the C40 VSi2(0001) / 4 atomic planes of hcp Ru(0001) / C40 VSi2(0001) junction (layers bottom-up, 1:3:1 surface cells, max. strain 2.2%, close-packed directions parallel) was studied in r2SCAN (remark: an idealized interface), where its interlayer spacing (between the Ru and the upper VSi2) equals 2.10 Å, its shortest Ru-Si distance (between the Ru and the upper VSi2) equals 2.34 Å and its shortest Ru-V distance (between the Ru and the upper VSi2) equals 2.60 Å.